First-principles data

Q: What does r²SCAN+rVV10 shifted to the HSE06 gap give for Cs3RbTl2Br6 in C2/m, no. 12?
A: The direct absorption edge (α = 1 μm⁻¹) is 4.68 eV, the computed blueshift of the absorption onset from the bandgap is 0.20 eV, the direct absorption edge (α = 10 μm⁻¹) is 5.07 eV, the direct-transition absorption coefficient α(589 nm) is 0.00 per μm and the ideal PCE at 0.5 μm absorber thickness (direct transitions only) is 0.0 %.

Task: estimate the r²SCAN+rVV10 shifted to the HSE06 gap result for KTlPu2Br8 in P2/m.
Answer: direct absorption edge (α = 1 μm⁻¹) 4.27 eV, computed blueshift of the absorption onset from the bandgap 1.14 eV, direct absorption edge (α = 10 μm⁻¹) 5.58 eV, direct-transition absorption coefficient α(589 nm) 0.00 per μm and ideal PCE at 0.5 μm absorber thickness (direct transitions only) 0.5 %

Q: What does r²SCAN shifted to the HSE06 gap give for BiTeO4 in C2, no. 5?
A: The direct absorption edge (α = 1 μm⁻¹) is 3.95 eV, the computed blueshift of the absorption onset from the bandgap is 0.21 eV, the direct absorption edge (α = 10 μm⁻¹) is 4.24 eV, the direct-transition absorption coefficient α(589 nm) is 0.00 per μm and the ideal PCE at 0.5 μm absorber thickness (direct transitions only) is 0.1 %.

Task: estimate the r²SCAN+rVV10 shifted to the HSE06 gap result for CsScS2 in R-3m.
Answer: direct absorption edge (α = 1 μm⁻¹) 3.45 eV, computed blueshift of the absorption onset from the bandgap 0.87 eV, direct absorption edge (α = 10 μm⁻¹) 3.62 eV, direct-transition absorption coefficient α(589 nm) 0.00 per μm and ideal PCE at 0.5 μm absorber thickness (direct transitions only) 1.0 %

Task: estimate the r²SCAN shifted to the HSE06 gap result for LiBiF4 in I41/a, no. 88.
Answer: direct absorption edge (α = 1 μm⁻¹) 6.53 eV, computed blueshift of the absorption onset from the bandgap 0.26 eV, direct absorption edge (α = 10 μm⁻¹) 6.85 eV, direct-transition absorption coefficient α(589 nm) 0.00 per μm and ideal PCE at 0.5 μm absorber thickness (direct transitions only) 0.0 %

Q: What does r²SCAN shifted to the HSE06 gap give for Li2BeB2O5 in C2/c, no. 15?
A: The direct absorption edge (α = 1 μm⁻¹) is 7.83 eV, the computed blueshift of the absorption onset from the bandgap is 0.30 eV, the direct absorption edge (α = 10 μm⁻¹) is 8.53 eV, the direct-transition absorption coefficient α(589 nm) is 0.00 per μm and the ideal PCE at 0.5 μm absorber thickness (direct transitions only) is 0.0 %.

Q: What does r²SCAN shifted to the HSE06 gap give for PrP3O9·3H2O in P-6, no. 174 (remark: 4f levels left out)?
A: The direct absorption edge (α = 1 μm⁻¹) is 8.01 eV, the computed blueshift of the absorption onset from the bandgap is 0.65 eV, the direct absorption edge (α = 10 μm⁻¹) is 8.85 eV, the direct-transition absorption coefficient α(589 nm) is 0.00 per μm and the ideal PCE at 0.5 μm absorber thickness (direct transitions only) is 0.0 %.

Q: What does r²SCAN+rVV10 shifted to the HSE06 gap give for C15H10BrClO2S in P-1, no. 2?
A: The direct absorption edge (α = 1 μm⁻¹) is 4.38 eV, the computed blueshift of the absorption onset from the bandgap is 0.05 eV, the direct absorption edge (α = 10 μm⁻¹) is 4.41 eV, the direct-transition absorption coefficient α(589 nm) is 0.00 per μm and the ideal PCE at 0.5 μm absorber thickness (direct transitions only) is 0.0 %.

Task: estimate the r²SCAN shifted to the HSE06 gap result for Rb4Hg3F10 in I4/mmm, no. 139.
Answer: direct absorption edge (α = 1 μm⁻¹) 5.03 eV, computed blueshift of the absorption onset from the bandgap 2.33 eV, direct absorption edge (α = 10 μm⁻¹) 5.32 eV, direct-transition absorption coefficient α(589 nm) 0.00 per μm and ideal PCE at 0.5 μm absorber thickness (direct transitions only) 0.0 %

Q: What does r²SCAN+U shifted to the HSE06 gap give for CaMo2O(PO4)2 in Pnma, no. 62?
A: The direct absorption edge (α = 1 μm⁻¹) is 3.34 eV, the computed blueshift of the absorption onset from the bandgap is 0.49 eV, the direct absorption edge (α = 10 μm⁻¹) is 5.11 eV, the direct-transition absorption coefficient α(589 nm) is 0.00 per μm and the ideal PCE at 0.5 μm absorber thickness (direct transitions only) is 1.5 %.

Task: estimate the r²SCAN+U+rVV10 shifted to the HSE06 gap result for KLiMnBr4 in P21/m, no. 11.
Answer: direct absorption edge (α = 1 μm⁻¹) 4.87 eV, computed blueshift of the absorption onset from the bandgap 0.10 eV, direct absorption edge (α = 10 μm⁻¹) 5.46 eV, direct-transition absorption coefficient α(589 nm) 0.00 per μm and ideal PCE at 0.5 μm absorber thickness (direct transitions only) 0.0 %

Q: What does r²SCAN+rVV10 shifted to the HSE06 gap give for NH4CaBr3 in Pnma, no. 62?
A: The direct absorption edge (α = 1 μm⁻¹) is 5.65 eV, the computed blueshift of the absorption onset from the bandgap is 0.12 eV, the direct absorption edge (α = 10 μm⁻¹) is 6.51 eV, the direct-transition absorption coefficient α(589 nm) is 0.00 per μm and the ideal PCE at 0.5 μm absorber thickness (direct transitions only) is 0.0 %.